Simulation summary

* pristine W(110), surface W atom (bonded to H and 10 W, and to Si of the adsorbate; 0.1 Å above the adsorbate-free surface's top heavy atom; one of 2 alike) beside the adsorbed product of the step SiH2Cl2 → SiH2Cl* + Cl*, surface concentration Γ = 0.88 nm⁻²: r2SCAN+rVV10 (remark: the product may have lower forms) bond length W-H 1.81 Å, shortest bond length W-W 2.71 Å, longest bond length W-W 3.24 Å, bond length W-Si (to the adsorbate) 2.47 Å